Relaxed structures from a DFT study of As on In's site near the interface of HfO2 on In-terminated InAs(001)

They can include metastable forms and reference structures, such as a clean host or a free molecule. Learned potentials proposed many of the starting structures, and made any amorphous part.

A periodic cell (As41H2Hf42In47O95, charge +1, net moment 1 μB), relaxed in HSE06:
227
Lattice="12.2171 0 0 0 12.2171 0 -0.5656 0.4822 28.2393" pbc="T T T"
In 5.924 9.476 0.039
In 11.793 3.107 0.281
In 5.947 3.348 0.27
In 8.742 6.842 0.4
In 9.296 11.908 0.447
In 2.725 6.56 0.752
As 2.632 12.151 0.753
As 10.722 7.968 1.638
As 7.477 4.916 1.744
As 1.219 4.673 1.767
As 7.388 10.807 1.816
As 10.453 1.58 1.854
As 4.656 1.683 1.892
As 4.553 7.998 1.858
As 1.31 10.564 2.056
In 2.953 3.202 3.215
In 8.927 3.266 3.296
In 11.951 6.266 3.276
In 9.059 9.277 3.257
In 12.08 0.119 3.408
In 5.961 6.325 3.38
In 6.006 0.141 3.457
In 3.002 9.268 3.562
As 1.415 1.716 4.813
As 10.488 4.733 4.843
As 4.375 4.773 4.818
As 7.508 1.721 4.91
As 1.335 7.704 4.868
As 7.527 7.827 4.865
As 10.487 10.835 4.868
As 4.483 10.871 4.999
In 12.076 3.219 6.346
In 2.875 0.193 6.413
In 9.016 0.161 6.428
In 5.906 3.248 6.362
In 2.862 6.232 6.424
In 8.985 6.259 6.395
In 12.051 9.296 6.363
In 6.017 9.311 6.46
As 4.383 1.736 7.919
As 10.577 1.683 7.895
As 7.422 4.769 7.903
As 4.42 7.778 7.903
As 10.527 7.777 7.904
As 1.383 10.808 7.885
As 1.316 4.748 7.954
As 7.524 10.841 7.987
In 9.019 3.246 9.342
In 5.897 0.16 9.4
In 2.911 9.295 9.448
In -0.159 12.306 9.402
In 2.856 3.241 9.473
In -0.186 6.31 9.497
In 5.907 6.279 9.473
In 9.036 9.255 9.502
As 7.477 1.719 10.805
As 1.301 1.665 10.914
As 4.327 4.826 11.011
As 10.433 4.796 10.958
As 1.361 7.835 11.036
As 7.44 7.768 11.034
As 10.67 10.704 10.985
As 4.447 10.807 10.961
In 8.97 12.27 12.177
In 6.004 3.295 12.317
In 11.945 3.195 12.38
In 2.848 12.342 12.374
In 2.81 6.335 12.639
In 8.944 6.27 12.609
In 5.972 9.33 12.592
In 0.004 9.343 12.759
As 4.505 1.669 13.665
As 10.242 1.689 13.726
As 7.715 10.821 13.915
As 1.255 4.601 14.007
As 7.345 4.69 14.123
As 10.59 7.665 14.164
As 4.311 7.949 14.175
As 1.527 11.049 14.228
In 5.992 12.353 15.129
In 3.092 3.166 15.219
In 11.836 0.42 15.292
In 8.542 2.74 15.478
In 11.539 5.552 15.503
In 5.592 6.081 15.489
In 9.398 9.483 15.644
In 3.239 9.716 15.944
O 11.076 10.797 16.019
O 10.106 4.139 16.101
O 3.927 4.89 16.068
O 5.139 10.821 16.234
O 6.668 1.69 16.442
O 2.71 1.73 16.597
O -0.157 1.966 16.791
H 8.249 9.3 16.91
O 9.398 1.734 17.175
O 1.578 9.271 17.304
O 5.621 6.33 17.64
O 8.436 6.54 17.646
O 10.919 8.35 17.591
O 11.787 5.375 17.68
Hf -0.272 10.109 17.719
Hf 10.712 3.23 17.808
O 4.124 9.054 17.818
Hf 1.453 1.693 18.02
Hf 3.871 5.289 18.075
Hf 5.664 10.368 18.19
Hf 5.832 1.812 18.27
O 4.693 3.361 18.335
O 0.798 11.943 18.297
Hf 10.24 6.722 18.488
O 7.523 11.404 18.505
O 4.901 12.289 18.517
O 2.281 3.924 18.557
O 10.107 10.9 18.584
O 2.301 6.546 18.699
Hf 9.067 0.504 18.772
Hf 7.085 6.824 18.978
O 6.919 8.895 18.959
O 9.735 4.585 19.131
Hf 2.57 8.688 19.082
O 0.104 3.095 19.192
O 7.545 2.029 19.26
Hf 0.77 5.166 19.427
O 10.023 2.121 19.632
O 2.597 1.303 19.679
O 0.468 9.619 19.66
Hf 8.632 9.974 19.698
O 2.903 10.595 19.777
O 9.007 7.776 19.857
O 11.749 6.854 19.965
O 4.346 5.132 20.055
O 7.232 5.089 20.081
Hf 3.468 3.225 20.236
O 4.321 7.946 20.23
Hf 8.462 3.502 20.297
O 5.343 10.458 20.266
O 5.04 1.895 20.449
Hf 1.216 11.51 20.388
Hf 4.231 12.13 20.477
O 11.727 12.534 20.574
O 8.993 11.845 20.7
O 2.13 4.91 20.985
Hf 11.529 2.377 21.094
O 1.817 7.862 21.109
Hf -0.078 8.421 21.241
O 10.201 9.536 21.208
O -0.306 4.538 21.394
Hf 3.436 6.523 21.417
O 6.859 7.33 21.47
Hf 5.588 8.923 21.55
O 7.65 9.778 21.725
O 1.212 2.531 21.834
O 2.625 12.196 21.833
O 5.784 12.344 21.937
O 9.7 3.244 21.973
O 6.954 3.296 22.026
O 8.854 5.869 22.049
Hf 8.858 7.972 21.995
O 0.378 10.449 22.145
Hf 10.543 11.516 22.052
O 3.714 2.907 22.299
Hf 6.877 5.319 22.277
O 4.98 5.633 22.503
Hf 5.5 1.969 22.603
O 10.84 7.448 22.628
O 11.142 1.174 22.693
Hf 10.531 5.092 22.795
O 4.218 8.061 22.843
Hf 1.391 4.483 22.871
Hf 2.308 1.478 23.233
Hf 7.127 11.407 23.199
O 2.708 5.897 23.31
O 5.557 10.115 23.318
O 8.999 12.258 23.372
O 0.047 5.63 23.834
Hf 9.772 1.938 23.948
O 8.61 8.056 23.972
O 10.799 10.599 23.983
O 4.058 1.039 24.13
O 6.683 1.077 24.106
O 11.045 3.5 24.128
O 1.793 3.189 24.328
O 6.83 5.393 24.321
Hf 0.678 10.573 24.327
O 0.992 12.628 24.338
Hf 4.532 6.189 24.405
Hf 4.234 9.273 24.641
O 9.806 5.718 24.668
O 0.379 8.566 24.678
O 2.702 10.589 24.738
Hf 10.599 7.805 24.775
O 8.356 3.02 24.913
O 7.763 10.543 25.007
O 5.754 7.867 25.131
O 3.179 7.645 25.28
O 4.143 4.554 25.362
O 10.603 0.952 25.487
Hf 11.561 4.774 25.693
Hf 7.537 8.568 25.708
Hf 9.666 11.203 25.665
Hf 8.186 4.886 25.829
Hf 6.959 1.808 25.979
O 9.744 9.116 26.032
Hf 3.79 12.305 26.029
Hf 1.326 7.341 26.084
Hf 0.332 1.047 26.212
O 1.329 5.294 26.191
O 11.521 6.789 26.225
O 0.026 11.092 26.212
O 2.394 1.585 26.337
Hf 2.596 3.709 26.276
O 4.842 10.434 26.288
O 8.108 6.747 26.613
O 8.223 0.52 26.666
O 5.258 1.152 26.731
O 0.094 3.068 26.731
O 6.861 3.646 26.953
O 9.978 4.447 26.999
H 2.848 6.693 27.41
O 0.988 8.452 27.709
O 7.055 8.881 27.678
O 10.057 11.163 27.696
O 2.974 11.66 27.867
O 3.451 4.115 27.963
In -0.425 10.011 28.102
O 0.547 0.802 28.18

A periodic cell (As41H2Hf42In47O95), relaxed in HSE06:
227
Lattice="12.2171 0 0 0 12.2171 0 -0.5656 0.4822 28.2393" pbc="T T T"
In 6.005 9.632 0.072
In 11.817 2.833 0.24
In 5.901 3.182 0.264
In 9.906 12.189 0.29
In 8.711 6.841 0.432
As 2.887 0.286 0.646
In 2.771 6.569 0.807
As 10.727 7.984 1.645
As 7.64 11.047 1.632
As 1.217 4.642 1.71
As 7.364 4.897 1.736
As 4.562 8.106 1.853
As 4.545 1.538 2.01
As 1.476 10.948 1.972
As 10.368 1.783 2.112
In 2.894 3.248 3.244
In 11.959 6.247 3.232
In 9.045 9.391 3.173
In 8.786 3.398 3.434
In 5.92 6.402 3.365
In 6.118 12.245 3.423
In 12.074 0.252 3.454
In 2.961 9.396 3.485
As 4.374 4.803 4.814
As 1.327 7.768 4.797
As 7.54 7.895 4.819
As 1.421 1.779 4.901
As 10.479 4.806 4.883
As 10.506 10.869 4.851
As 7.425 1.731 4.954
As 4.494 10.888 5
In 12.049 9.32 6.34
In 2.907 0.221 6.425
In 9.016 0.19 6.406
In 5.861 3.276 6.4
In 12.047 3.272 6.385
In 2.841 6.292 6.373
In 8.977 6.348 6.392
In 6.011 9.319 6.448
As 10.557 1.705 7.907
As 7.42 4.815 7.891
As 4.412 7.791 7.899
As 10.528 7.83 7.92
As 1.389 10.827 7.875
As 4.366 1.767 7.968
As 1.314 4.814 7.953
As 7.518 10.866 7.975
In 9 3.279 9.337
In 5.902 0.177 9.406
In 2.908 9.315 9.442
In -0.161 12.322 9.391
In 2.827 3.285 9.483
In 5.897 6.297 9.472
In 12.021 6.346 9.504
In 9.024 9.294 9.506
As 7.474 1.743 10.812
As 1.286 1.686 10.917
As 4.321 4.847 11.023
As 10.426 4.816 10.959
As 7.433 7.789 11.034
As 1.36 7.859 11.045
As 10.669 10.729 10.991
As 4.444 10.823 10.964
In 8.964 12.289 12.181
In 5.994 3.308 12.325
In 11.928 3.208 12.384
In 2.84 12.36 12.371
In 8.932 6.284 12.607
In 2.803 6.351 12.647
In 5.967 9.345 12.597
In -0.003 9.36 12.763
As 4.5 1.675 13.674
As 10.234 1.698 13.738
As 7.72 10.827 13.92
As 1.248 4.607 14.01
As 7.345 4.695 14.131
As 10.587 7.666 14.165
As 4.309 7.958 14.181
As 1.524 11.062 14.23
In 5.99 12.353 15.131
In 3.081 3.166 15.229
In 11.827 0.419 15.298
In 8.527 2.731 15.493
In 11.526 5.545 15.506
In 5.589 6.085 15.493
In 9.402 9.471 15.663
In 3.231 9.72 15.948
O 11.073 10.794 16.026
O 10.094 4.13 16.107
O 3.922 4.894 16.063
O 5.137 10.819 16.233
O 6.671 1.688 16.444
O 2.698 1.718 16.595
O -0.16 1.961 16.791
H 8.222 9.294 16.901
O 9.4 1.714 17.18
O 1.57 9.263 17.302
O 5.616 6.328 17.638
O 8.429 6.526 17.649
O 10.908 8.342 17.582
O 11.782 5.365 17.677
Hf -0.275 10.104 17.729
Hf 10.706 3.218 17.813
O 4.118 9.052 17.814
Hf 1.448 1.675 18.026
Hf 3.866 5.287 18.073
Hf 5.66 10.361 18.192
Hf 5.834 1.806 18.28
O 4.699 3.359 18.323
O 0.793 11.931 18.299
O 2.281 3.921 18.547
Hf 10.234 6.713 18.489
O 7.519 11.395 18.517
O 4.897 12.283 18.511
O 10.1 10.882 18.588
O 2.292 6.539 18.685
Hf 9.07 0.49 18.787
Hf 7.079 6.808 18.986
O 6.909 8.885 18.966
O 9.735 4.577 19.131
Hf 2.564 8.678 19.082
O 0.106 3.082 19.189
O 7.549 2.021 19.265
Hf 0.768 5.156 19.423
O 10.021 2.114 19.63
O 2.603 1.311 19.678
O 0.461 9.599 19.665
Hf 8.623 9.959 19.71
O 9 7.764 19.85
O 2.892 10.589 19.767
O 11.745 6.842 19.963
O 4.349 5.131 20.051
O 7.224 5.074 20.077
Hf 3.48 3.216 20.229
O 4.313 7.931 20.213
Hf 8.455 3.503 20.306
O 5.329 10.45 20.261
O 5.05 1.885 20.434
Hf 1.207 11.482 20.418
Hf 4.22 12.126 20.474
O 11.726 12.506 20.57
O 9.001 11.828 20.712
O 2.129 4.894 20.974
Hf 11.521 2.363 21.09
O 1.816 7.844 21.098
O 10.196 9.512 21.218
Hf -0.078 8.403 21.254
O -0.315 4.519 21.394
Hf 3.441 6.511 21.419
O 6.851 7.305 21.465
Hf 5.58 8.904 21.535
O 7.641 9.757 21.711
O 2.621 12.183 21.831
O 1.184 2.497 21.864
O 5.774 12.337 21.927
O 9.692 3.232 21.976
O 6.944 3.287 22.034
O 8.857 5.84 22.041
Hf 8.853 7.94 21.995
Hf 10.551 11.477 22.074
O 0.371 10.423 22.157
O 3.705 2.892 22.273
Hf 6.874 5.303 22.319
O 4.973 5.617 22.53
Hf 5.484 1.954 22.612
O 10.843 7.43 22.635
O 11.08 1.154 22.65
Hf 10.523 5.055 22.817
O 4.201 8.057 22.822
Hf 1.39 4.461 22.854
Hf 7.103 11.385 23.183
Hf 2.281 1.447 23.273
O 2.686 5.899 23.296
O 5.534 10.103 23.284
O 8.994 12.169 23.399
O 0.043 5.593 23.829
Hf 9.763 1.905 23.942
O 8.58 8.011 23.951
O 10.824 10.558 24.05
O 4.076 1.043 24.107
O 6.698 1.05 24.101
O 11.033 3.465 24.156
O 0.874 0.419 24.27
O 1.851 3.194 24.302
O 6.875 5.346 24.339
Hf 4.466 6.179 24.425
Hf 0.707 10.611 24.393
Hf 4.242 9.272 24.637
O 9.817 5.709 24.688
O 0.372 8.585 24.732
O 2.738 10.633 24.708
Hf 10.598 7.792 24.773
O 8.35 2.993 24.904
O 7.674 10.492 25.002
O 5.726 7.83 25.109
O 3.146 7.674 25.274
O 10.606 0.849 25.393
O 4.099 4.575 25.409
Hf 9.554 11.133 25.62
Hf 11.6 4.781 25.711
Hf 7.514 8.494 25.723
Hf 8.217 4.84 25.858
Hf 7.005 1.78 25.984
O 9.65 9.052 25.986
Hf 3.829 12.297 26.021
Hf 1.321 7.377 26.14
O 1.373 5.354 26.169
O 11.521 6.791 26.242
Hf 0.223 1.031 26.304
O 2.333 1.464 26.259
Hf 2.515 3.666 26.28
O 4.851 10.433 26.273
O 0.319 11.148 26.358
O 8.298 0.505 26.654
O 5.26 1.227 26.69
O 0.32 3.143 26.666
O 8.089 6.689 26.653
O 6.898 3.595 26.992
O 10.03 4.314 26.968
H 2.881 6.7 27.451
O 10.071 10.979 27.603
O 7.013 8.845 27.673
O 1.008 8.463 27.787
O 11.39 1.193 28.002
O 3.407 3.934 27.974
O 3.326 11.825 28.02
In -0.322 10.075 28.199

A periodic cell (As41H2Hf42In47O95), relaxed in HSE06:
227
Lattice="12.2171 0 0 0 12.2171 0 -0.5656 0.4822 28.2393" pbc="T T T"
O 0.444 0.732 0.105
In 5.878 9.354 0.09
In 11.877 2.71 0.191
In 5.896 3.226 0.249
In 8.705 6.769 0.402
In 9.279 11.88 0.507
In 3.124 5.772 0.632
As 3.427 11.395 0.828
As 4.349 1.417 1.698
As 1.133 4.483 1.704
As 10.683 7.907 1.656
As 7.403 4.818 1.757
As 4.476 7.734 1.805
As 7.357 10.721 1.823
As 10.278 1.617 1.913
As 1.378 10.769 1.973
In 2.779 3.038 3.194
In 11.935 6.162 3.201
In 12.005 0.209 3.333
In 9.025 9.214 3.274
In 5.897 0.077 3.362
In 8.814 3.226 3.369
In 5.928 6.263 3.413
In 2.87 9.118 3.403
As 4.318 4.627 4.752
As 10.458 4.681 4.836
As 1.266 7.612 4.83
As 10.5 10.798 4.815
As 1.348 1.629 4.892
As 7.366 1.634 4.893
As 7.506 7.756 4.887
As 4.396 10.732 4.881
In 12.015 9.238 6.331
In 5.825 3.175 6.377
In 12.02 3.181 6.371
In 2.833 6.143 6.355
In 8.975 6.202 6.404
In 5.956 9.263 6.412
In 2.864 12.272 6.378
In 8.961 12.307 6.358
As 4.316 1.649 7.915
As 10.5 1.621 7.87
As 1.284 4.716 7.948
As 7.378 4.709 7.886
As 4.372 7.711 7.862
As 10.499 7.741 7.906
As 1.342 10.735 7.881
As 7.475 10.789 7.95
In 8.976 3.199 9.339
In 5.877 6.242 9.448
In 2.885 9.235 9.433
In 5.874 12.334 9.388
In 12.014 12.265 9.374
In 2.814 3.192 9.461
In 12.011 6.284 9.497
In 8.995 9.225 9.485
As 7.442 1.679 10.811
As 1.255 1.626 10.902
As 10.401 4.766 10.946
As 4.418 10.767 10.947
As 4.295 4.792 10.994
As 7.401 7.742 11.022
As 1.334 7.809 11.046
As 10.629 10.679 10.976
In 8.935 12.236 12.196
In 5.975 3.273 12.313
In 11.918 3.174 12.375
In 2.829 12.321 12.361
In 2.797 6.315 12.639
In 8.918 6.253 12.598
In 5.959 9.327 12.596
In -0.02 9.343 12.755
As 4.48 1.652 13.669
As 10.216 1.676 13.726
As 7.713 10.781 13.945
As 1.239 4.581 13.999
As 7.323 4.678 14.115
As 10.572 7.654 14.155
As 4.29 7.949 14.175
As 1.508 11.05 14.229
In 6.002 12.355 15.127
In 3.094 3.178 15.227
In 11.828 0.447 15.307
In 8.537 2.747 15.488
In 11.538 5.556 15.502
In 5.59 6.095 15.487
In 9.449 9.432 15.733
In 3.236 9.732 15.957
O 11.084 10.82 16.034
O 10.096 4.156 16.1
O 3.92 4.912 16.067
O 5.128 10.841 16.242
O 6.669 1.703 16.437
O 2.714 1.756 16.616
O -0.149 2.006 16.79
H 8.21 9.346 16.918
O 9.411 1.754 17.177
O 1.576 9.308 17.321
O 5.626 6.364 17.632
O 8.438 6.587 17.645
O 10.896 8.397 17.558
O 11.791 5.41 17.676
Hf -0.26 10.159 17.743
Hf 10.714 3.265 17.818
O 4.122 9.088 17.831
Hf 1.452 1.734 18.037
Hf 3.872 5.332 18.077
Hf 5.662 10.403 18.204
Hf 5.836 1.843 18.277
O 4.704 3.4 18.33
O 0.793 11.985 18.305
Hf 10.244 6.761 18.49
O 7.52 11.444 18.514
O 4.897 12.322 18.523
O 2.286 3.971 18.564
O 10.105 10.932 18.594
O 2.309 6.593 18.697
Hf 9.068 0.542 18.785
Hf 7.087 6.86 18.983
O 6.92 8.934 18.973
O 9.744 4.633 19.122
Hf 2.573 8.729 19.108
O 0.108 3.138 19.202
O 7.556 2.073 19.252
Hf 0.775 5.212 19.442
O 10.029 2.166 19.627
O 2.604 1.362 19.687
O 0.466 9.663 19.676
Hf 8.63 10.014 19.718
O 2.894 10.645 19.791
O 11.762 6.922 19.947
O 9.012 7.816 19.855
O 7.244 5.13 20.075
O 4.366 5.181 20.051
Hf 3.493 3.268 20.235
O 4.329 7.998 20.24
Hf 8.476 3.546 20.307
O 5.336 10.495 20.274
O 5.063 1.926 20.429
Hf 1.208 11.555 20.419
Hf 4.232 12.171 20.49
O 11.719 0.373 20.573
O 8.988 11.889 20.71
O 2.151 4.964 20.987
Hf 11.524 2.427 21.111
O 1.825 7.904 21.113
O 10.206 9.579 21.216
Hf -0.072 8.468 21.263
O -0.293 4.621 21.377
Hf 3.465 6.571 21.428
O 6.862 7.365 21.478
Hf 5.605 8.973 21.574
O 7.661 9.812 21.735
O 2.613 12.262 21.838
O 1.203 2.611 21.855
O 5.802 12.375 21.934
O 6.969 3.328 22.01
O 9.743 3.299 21.95
O 8.863 5.899 22.041
Hf 8.865 8 21.998
Hf 10.532 11.571 22.071
O 0.374 10.514 22.155
O 3.747 2.927 22.275
Hf 6.89 5.349 22.296
O 4.993 5.667 22.529
Hf 5.527 1.998 22.59
O 10.843 7.474 22.613
O 11.216 1.198 22.729
Hf 10.54 5.13 22.803
O 4.242 8.104 22.848
Hf 1.387 4.572 22.87
Hf 2.278 1.552 23.241
Hf 7.159 11.448 23.244
O 2.72 5.963 23.311
O 5.572 10.166 23.344
O 9.016 12.357 23.392
O 0.053 5.708 23.849
O 8.62 8.059 23.97
O 10.785 10.651 23.976
O 4.045 1.078 24.105
O 6.638 1.071 24.128
Hf 9.938 1.932 24.104
O 11.123 3.557 24.108
O 1.919 3.32 24.307
O 6.897 5.367 24.319
Hf 4.523 6.262 24.423
Hf 0.648 10.657 24.36
O 1.152 0.458 24.489
O 9.816 5.725 24.681
O 0.364 8.634 24.656
Hf 4.24 9.323 24.671
O 2.696 10.595 24.68
Hf 10.621 7.826 24.772
O 8.385 2.953 24.928
O 7.792 10.56 25.023
O 5.78 7.904 25.133
O 3.179 7.707 25.268
O 4.173 4.659 25.443
O 10.738 0.965 25.603
Hf 11.602 4.825 25.727
Hf 7.584 8.579 25.719
Hf 8.232 4.838 25.83
Hf 9.756 11.231 25.763
Hf 3.724 12.381 25.913
Hf 6.977 1.755 25.997
O 9.743 9.112 26.031
Hf 1.306 7.493 26.143
O 11.511 6.845 26.247
O -0.122 11.087 26.226
Hf 2.559 3.823 26.265
O 1.345 5.437 26.265
O 2.549 1.806 26.408
O 4.698 10.47 26.386
Hf 0.521 0.991 26.557
O 0.319 3.152 26.594
O 8.116 6.699 26.622
O 8.284 0.508 26.695
O 5.263 1.063 26.729
O 10.032 4.308 26.947
O 6.837 3.588 26.954
H 2.892 7.043 27.356
O 2.239 11.883 27.418
O 0.969 8.619 27.66
O 7.036 8.829 27.683
O 9.992 11.066 27.798
O 3.425 4.41 28.062
In -0.431 10.014 28.164

A periodic cell (As40H2Hf42In48O95), relaxed in r2SCAN:
227
Lattice="12.2171 0 0 0 12.2171 0 -0.5656 0.4822 28.2393" pbc="T T T"
In 5.93 9.692 0.023
In 11.791 2.84 0.257
In 5.935 3.336 0.255
In 9.806 12.185 0.332
In 8.687 6.907 0.406
In 3.197 0.199 0.692
In 2.785 6.58 0.793
As 10.709 7.989 1.643
As 7.608 11.036 1.64
As 1.21 4.662 1.687
As 7.364 5.011 1.746
As 1.315 10.997 1.838
As 4.544 8.141 1.853
As 4.701 1.785 2.043
As 10.304 1.823 2.104
In 11.962 6.262 3.225
In 9.039 9.423 3.179
In 2.897 3.324 3.259
In 6.139 0.107 3.42
In 12.027 0.284 3.427
In 8.759 3.466 3.431
In 5.88 6.468 3.389
In 2.87 9.491 3.375
As 4.363 4.861 4.849
As 1.316 7.826 4.763
As 7.536 7.932 4.828
As 1.413 1.798 4.863
As 10.474 4.841 4.885
As 4.462 10.931 4.926
As 10.489 10.905 4.86
As 7.439 1.785 4.979
In 12.04 9.351 6.333
In 2.901 0.244 6.398
In 9.013 0.226 6.424
In 5.846 3.311 6.413
In 12.052 3.294 6.368
In 2.824 6.366 6.372
In 8.969 6.381 6.401
In 5.98 9.377 6.411
As 10.57 1.735 7.912
As 7.416 4.843 7.9
As 1.306 4.853 7.939
As 4.41 7.843 7.897
As 10.525 7.861 7.922
As 1.39 10.852 7.868
As 4.347 1.788 7.964
As 7.497 10.896 7.969
In 9.002 3.303 9.34
In 5.888 0.205 9.408
In -0.156 12.342 9.393
In 2.816 3.319 9.474
In 5.889 6.333 9.469
In 12.015 6.373 9.508
In 2.9 9.343 9.452
In 9.01 9.322 9.501
As 7.473 1.763 10.813
As 1.286 1.712 10.919
As 10.425 4.838 10.966
As 4.316 4.872 11.019
As 7.428 7.815 11.039
As 10.669 10.746 10.989
As 4.443 10.845 10.975
As 1.358 7.876 11.057
In 8.959 12.298 12.184
In 5.997 3.338 12.324
In 11.925 3.225 12.393
In 2.84 12.386 12.377
In 8.928 6.303 12.612
In 5.968 9.369 12.612
In 2.798 6.358 12.661
In -0.007 9.38 12.776
As 4.511 1.694 13.677
As 10.231 1.711 13.742
As 7.743 10.826 13.94
As 1.249 4.605 14.033
As 7.349 4.712 14.141
As 10.589 7.669 14.176
As 4.308 7.97 14.187
As 1.527 11.085 14.241
In 6.003 12.359 15.123
In 3.085 3.159 15.249
In 11.819 0.426 15.307
In 8.519 2.73 15.502
In 11.521 5.544 15.523
In 5.594 6.103 15.5
In 9.403 9.438 15.711
In 3.229 9.729 15.945
O 11.075 10.785 16.029
O 10.076 4.132 16.136
O 3.914 4.909 16.067
O 5.151 10.815 16.225
O 6.685 1.702 16.448
O 2.733 1.693 16.619
O -0.138 1.988 16.786
H 8.192 9.284 16.929
O 9.426 1.683 17.172
O 1.566 9.236 17.299
O 10.897 8.326 17.569
O 11.789 5.343 17.696
O 5.609 6.331 17.654
O 8.425 6.505 17.651
Hf -0.27 10.091 17.725
Hf 10.712 3.204 17.825
O 4.123 9.043 17.807
Hf 1.455 1.663 18.03
Hf 3.858 5.286 18.075
Hf 5.67 10.356 18.179
Hf 5.833 1.806 18.276
O 4.695 3.357 18.308
O 0.79 11.916 18.284
Hf 10.233 6.693 18.494
O 7.523 11.375 18.5
O 4.896 12.28 18.497
O 2.276 3.906 18.552
O 10.11 10.861 18.586
O 2.28 6.524 18.704
Hf 9.077 0.468 18.777
Hf 7.075 6.784 18.998
O 6.89 8.864 19.006
Hf 2.569 8.659 19.075
O 0.11 3.06 19.209
O 9.742 4.568 19.154
O 7.551 2.004 19.264
Hf 0.758 5.133 19.449
O 10.023 2.095 19.634
O 2.597 1.288 19.692
O 0.458 9.582 19.669
Hf 8.628 9.936 19.709
O 2.891 10.577 19.748
O 9.009 7.748 19.849
O 11.744 6.833 19.975
O 7.217 5.04 20.072
O 4.354 5.111 20.053
Hf 3.471 3.21 20.232
O 4.317 7.897 20.176
O 5.329 10.452 20.244
Hf 8.46 3.478 20.313
O 5.047 1.891 20.434
Hf 1.204 11.457 20.411
Hf 4.218 12.12 20.462
O 11.721 12.493 20.556
O 8.997 11.815 20.7
O 2.131 4.87 20.997
Hf 11.525 2.337 21.099
O 1.825 7.832 21.118
O 10.211 9.497 21.219
Hf -0.07 8.385 21.268
O -0.304 4.502 21.399
Hf 3.445 6.491 21.415
O 6.866 7.272 21.451
Hf 5.601 8.881 21.478
O 7.66 9.74 21.69
O 2.624 12.136 21.834
O 1.199 2.484 21.854
O 5.751 12.338 21.928
O 9.703 3.194 21.989
O 6.956 3.26 22.038
O 8.872 5.812 22.036
Hf 8.866 7.923 21.997
Hf 10.545 11.472 22.067
O 0.38 10.425 22.169
O 3.696 2.889 22.291
Hf 6.885 5.282 22.317
O 4.98 5.577 22.518
Hf 5.481 1.958 22.615
O 10.851 7.405 22.646
O 11.153 1.125 22.69
Hf 10.547 5.044 22.818
O 4.212 8.025 22.766
Hf 1.421 4.412 22.895
Hf 2.277 1.402 23.239
O 5.549 10.071 23.207
Hf 7.103 11.384 23.166
O 2.711 5.85 23.316
O 8.981 12.216 23.333
O 0.076 5.57 23.842
Hf 9.753 1.906 23.918
O 8.575 8.001 23.95
O 10.802 10.572 24.029
O 4.023 1.026 24.15
O 6.67 1.041 24.102
O 11.052 3.454 24.156
O 6.853 5.326 24.339
O 1.87 3.111 24.365
Hf 4.497 6.114 24.432
Hf 0.678 10.582 24.399
O 0.982 12.629 24.392
Hf 4.246 9.224 24.549
O 9.823 5.7 24.685
O 0.366 8.563 24.714
O 2.711 10.546 24.739
Hf 10.586 7.772 24.791
O 8.349 2.997 24.891
O 7.718 10.5 24.953
O 5.734 7.785 25.062
O 3.167 7.623 25.249
O 10.579 0.855 25.397
O 4.113 4.512 25.428
Hf 9.564 11.144 25.642
Hf 11.608 4.759 25.718
Hf 7.472 8.53 25.699
Hf 8.221 4.85 25.856
Hf 6.973 1.793 25.979
O 9.667 9.052 25.998
O 5.048 10.435 26.009
Hf 3.875 12.159 26.002
Hf 1.343 7.358 26.119
O 1.394 5.322 26.183
O 11.533 6.768 26.249
Hf 0.171 0.997 26.347
Hf 2.514 3.646 26.335
O 0.171 11.093 26.338
O 8.263 0.515 26.645
O 8.078 6.717 26.623
O 5.225 1.22 26.661
O 0.316 3.113 26.67
O 2.292 1.3 26.77
O 6.897 3.624 26.981
O 10.02 4.309 26.961
H 2.896 6.712 27.435
O 6.968 8.891 27.638
O 9.98 10.984 27.632
O 1.012 8.456 27.75
O 3.643 11.418 27.912
O 11.394 1.172 28.048
O 3.4 4.029 28.001
In -0.429 9.987 28.178
